thermal Co(tmeda)Cl2/Si2H6 ALD process for Co on Co(0001), doses: 10 Pa for 2 s then 100 Pa for 10 s, with 5 s purges, tmeda: tetramethylethylenediamine; a mean-field microkinetic model on r2SCAN+rVV10//rev-vdW-DF2 (worse than guessing on published processes) (remark: this model missed its lab check; the model has no sink for the precursor's carbon, so any that stays limits growth; some by-products' volatility is assumed; saturation is unsure, as dense layers rebuild the surface; self-limited growth, with solid CoSi favoured); net Co atom uptake per ALD cycle at 400 °C: 0.64 atoms/nm²
thermal ALD of CoSi2 on Si-terminated CoSi2(111) from Co2(CO)8, then Si2Cl6, then H2, doses: 10 Pa for 2 s then 100 Pa for 10 s then 100 Pa for 10 s, with 5 s purges; a mean-field microkinetic model on optB88-vdW//rev-vdW-DF2 (worse than guessing on published processes) (remark: this model missed its lab check; growth from the precursor alone may be false; the model has no sink for the precursor's carbon, so any that stays limits growth; unlimited, CVD-like growth from an endless supply of gas, off the film's composition, with solid C favoured); net Co atom uptake per ALD cycle at 300 °C: 1.0 atoms/nm²; net Co atom uptake per ALD cycle at 400 °C: 61 atoms/nm²